First-principles data

| Compound | Space group | Case | Method | Remark | Result |
|---|---|---|---|---|---|
| the gas-phase dissociative ionization e⁻ + Al(OiPr) → Al⁺ + OiPr + 2 e⁻ | - | - | CCSD(T)//ωB97X-D3(BJ) | not checked against measurements | thermochemical threshold energy at 0 K 11.13 eV |
| wurtzite AlN | - | magnesium replacing aluminum next to a nitrogen vacancy, charge 0, atom: N with 3 Al at 1.84 to 1.85 Å and 1 Mg at 2.01 Å, 2.0 Å from the defect | HSE06 ΔSCF on r2SCAN geometries | such values missed their lab check | core-level N 1s binding-energy shift (relative to the perfect crystal) -0.72 eV |
| [TiO(C4H6O6)(H2O)4]²⁺ complex in water | - | distorted octahedral, singlet, ligand bound by 1 carboxyl O, protonated at alcohol O ×2 and carboxyl O ×2; ligand, in any protonation state: L-tartrate | B3LYP-D4/C-PCM with no outer waters | - | O-H bond length of the most positive H 0.973 Å; zero-point energy 576.4 kJ/mol; coordination number of Ti 6 |
| atomic I adlayer on Rh(111) | - | in-plane cell area 1.01 nm² | rev-vdW-DF2 | - | work function (7.0 per nm²) 4.82 eV; mean Bader charge per adsorbate (7.0 per nm²) -0.08 e; work function (7.9 per nm²) 4.99 eV; mean Bader charge per adsorbate (7.9 per nm²) -0.05 e; work function (8.9 per nm²) 4.61 eV; mean Bader charge per adsorbate (8.9 per nm²) -0.06 e |
| FeSi-type RuSi | - | chlorine replacing silicon, Δμi = 0 for all elements, relative to the elemental phases | HSE06 hybrid DFT | an unsure finite-size correction; not checked against measurements | formation energy with Fermi level in mid gap 4.87 eV; most stable charge with Fermi level in mid gap 1 e; formation energy with Fermi level at valence band top (charge +1) 4.50 eV; formation energy with Fermi level at valence band top (charge 0) 4.96 eV |
| the reaction CH3CHCH2N(CH3)CH3* → CH3CHCHN(CH3)CH3* + H* on Ni/Si-terminated NiSi(111) | - | - | harmonic transition-state theory on RPBE//rev-vdW-DF2 | the barrier may be too low, as DFT didn't follow the whole path | log10 of the forward rate constant in s⁻¹ (200 °C) 4.9; log10 of the forward rate constant in s⁻¹ (300 °C) 6.6; log10 of the forward rate constant in s⁻¹ (400 °C) 7.9; log10 of the backward rate constant in s⁻¹ (300 °C, per site at unit coverages) 6.9 |
| W5Si3 | No. 140 | O substituting for W in an off-center position, W 4b site | r2SCAN + defect scattering theory | not checked against measurements; spin-orbit coupling would change it | residual resistivity in the dilute limit (averaged over directions) 57.8 μΩ cm per at.%; residual resistivity in the dilute limit (along a) 51.2 μΩ cm per at.%; residual resistivity in the dilute limit (along c) 70.9 μΩ cm per at.% |
| antipolar orthorhombic (Pbca) ZrO2 with La on 6.25% of the cation sites and compensating vacancies on 1.56% of the O sites | - | stress-free, one quasi-random Zr30La2O63 cell | HSE06 on r2SCAN+rVV10 geometries | not checked against measurements | energy relative to the polar Pca21 phase 0.1 meV per formula unit |
| reaction Ni(Cp)* → Ni(cyclo[CCHCHCHCH])* + H* on Ni(111) | - | - | optB88-vdW//rev-vdW-DF2 | this method puts whole depositions too far uphill | reaction energy (each species adsorbed separately) 0.17 eV |
| CH2NH* → CHNH* + H* on N/Ti-terminated TiN(100) | - | - | RPBE//rev-vdW-DF2 | - | activation barrier from the adsorbed reactant 1.41 eV; energy of the transition state relative to the gas-phase reactant 0.93 eV |
| freestanding HfO2 membrane with (111) faces and 5 cation layers, derived from the centrosymmetric Pbcn polymorph | - | indexed using lattice parameters 4.9, 5.7 and 5.2 Å, applied biaxial strain of -1.5%, nothing adsorbed | r2SCAN+rVV10 | not checked against measurements; the film left that phase as it relaxed, and what it became depends on the search | excess energy per surface area (mean of both faces, relative to the equally strained crystal) 1.410 J/m²; energy relative to the bulk monoclinic (P21/c) phase without strain 548.2 meV per cation; magnitude of the difference between its faces' vacuum levels 0.00 eV |
| Ge | No. 227 | interstitial lithium at a coherent (111) twin boundary, charge state +1 | r2SCAN (VASP) | not checked against measurements; the reference site may not be converged | segregation energy (on the lowest site in the fault, negative if bound) -0.095 eV |
| gaseous Al2Cl6⁻ | - | doublet, rearranged, anion of: aluminium trichloride dimer | ωB97X-D3(BJ) | - | Al-Al distance 2.760 Å; shortest Al-Cl distance 2.125 Å |
| the first transition state in the aqueous cleavage of the Si-N bond of Si(OH)3-NHSiF3 (a cluster model of silicon nitride) by water | - | 3 further explicit waters, in pure water, associative path; at this point: Si-O forms and 2 H transfers | ωB97M-V/SMD//B3LYP-D4 | - | Si-N Wiberg bond order (bond to the leaving group) 0.57; intrinsic atomic orbital charge on the central Si 1.84 e; intrinsic atomic orbital charge on the leaving N -1.22 e; Si-O Wiberg bond order (forming bond) 0.53 |
| Cu | No. 225 | interstitial-interstitial C–N complex, periodic simulation cell of 108 sites | r2SCAN meta-GGA | - | C-N distance (in the most stable configuration found) 3.75 Å |
| amorphous SiO2 network | - | one triplet O2 molecule, bottleneck of the migration path in one cell (ring of 7 Si, 7 O), centred 2.25 Å from the nearest unperturbed host atom, with a shortest contact of 2.52 Å between O and O | r2SCAN+rVV10 | a learned potential made the glass; the search can miss sites where the gas takes an electron or reacts | length of the hop over the barrier 4.7 Å; largest net move of an atom of the glass in the hop over the barrier 0.1 Å; barrier of that single hop from its shallower side (at coarser settings) 0.55 eV; barrier of that single hop from its deeper side (at coarser settings) 0.74 eV |